Task: estimate the transition-state theory on r2SCAN+rVV10 result for the reaction Zn-O + H2 → Zn-H + H-O of one molecule with one Zn-O bond in ZnSnO3 with an amorphous structure (at a representative 2.07 Å Zn–O bond, attacked Zn coordinated by 4 O, leaving O by 3 Zn and 1 Sn at 80°, 109° and 125° to the bond) (remark: not checked against measurements; a learned potential made the glass; other bonds change too; may be several orders of magnitude too high; the search is unsure in glasses with a metal; reducing the cations instead may be far more favourable; the energy may include a settling of the glass; a higher saddle may lie on the way; no tunnelling or back reaction).
Answer: log10 of the rate per bond in s⁻¹ (in equilibrium with the gas at 1 bar, 25 °C) -24.5

Task: estimate the r2SCAN+rVV10 result for the reaction O-H* + Si2Cl6 → O-Si(SiCl3)Cl2* + HCl (first ligand exchange; SiCl3 = trichlorosilyl) on hydroxylated m-ZrO2(-111) with 2.3 terminal OH, 2.3 bridging OH and 2.3 H2O per nm² (1.33 nm² supercell) (remark: other bonds change too).
Answer: highest occupied level of the slab (after the step, with any gaseous product gone, relative to vacuum) -6.84 eV, lowest unoccupied level of the slab (after the step, with any gaseous product gone, relative to vacuum) -2.40 eV and change in the cell's outward dipole (after the step, with any gaseous product gone, from the surface before the step) -0.15 e Å

Task: estimate the DFT (r2SCAN) result for the Al–vacancy complex (Al_Zn–Vac_Zn) in GaInO4Zn (space group P2/m) (ordered cations, spin moment of 1 μB in the +2 charge state and 0 μB in the +1 charge state) (remark: one charge is never the lowest (negative U); such energies were too low in their lab check).
Answer: vertical emission energy if radiative (electron capture at charge +2) 0.40 eV and vertical photoionization energy (hole release from charge +2) 1.39 eV

Task: estimate the PBE0-D3(BJ)/SMD//B3LYP-D4 result for Si–N bond rupture upon HF attack on the silicon nitride model compound Si(NH2)2(OH)-NHSiH3 in aqueous media (2 additional explicit water molecules, 1 M etchant, associative pathway, not the lowest path found) (remark: this method missed its lab check; ωB97M-V's Si-N barriers are far below those from measured etch rates).
Answer: Gibbs energy barrier at 25 °C (largest rise from the reactants or any minimum reached first) 70.3 kJ/mol

Task: estimate the r2SCAN+rVV10 result for a surface Al atom (bonded to 3 O, and to N of the adsorbate; 0.4 Å above the adsorbate-free surface's top heavy atom; one of 3 alike) beside intact adsorbed Al(NMe2)3 on bare alpha-Al2O3 (0001) (surface concentration Γ = 0.73 nm⁻²) (remark: partly dissociated, with a bond stretched by over 18%).
Answer: shortest bond length Al-O 1.72 Å, longest bond length Al-O 1.80 Å and bond length Al-N (to the adsorbate) 1.93 Å

Task: estimate the r2SCAN+rVV10 result for the reaction N-H* + Ti(NMe2)4 → N-Ti(NMe2)3* + HNMe2 (first ligand exchange) on GaN(10-10) terminated by Ga–NH2 and N–H groups (one per surface Ga and N, respectively) (0.99 nm² supercell).
Answer: H-N distance at the transition state (a bond that the reaction forms) 1.27 Å, Ti-N distance at the transition state (a bond that the reaction forms) 2.24 Å, N-H distance at the transition state (a bond that the reaction breaks) 1.32 Å, Ti-N distance at the transition state (a bond that the reaction breaks) 2.16 Å and lower bound on the transition state's imaginary frequency 1173 cm-1

Q: What does DFT (r2SCAN) give for an In atom (bonded to 6 O at 2.12 to 2.32 Å) in a-In-Ga-O (cation ratio In:Ga = 2:1) (pristine, quenched model 3) (remark: such values missed their lab check, which had only other elements; a learned potential made the glass)?
A: The quadrupole coupling C_Q of ¹¹⁵In is -228 MHz and the field-gradient asymmetry η is 0.29.

Task: estimate the DFT (PBEsol) result for the band of the Hf-F stretch of F bonded to three Hf (mixed with the skeletal bend at Hf bonded to four F and three O; skeletal bend at Hf bonded to five F and three O; 3 modes per cell) on fluorinated monoclinic HfO2(-111), with 18.3 F per nm² (cell area 1.3 nm²).
Answer: mean length of the stretching bonds 2.217 Å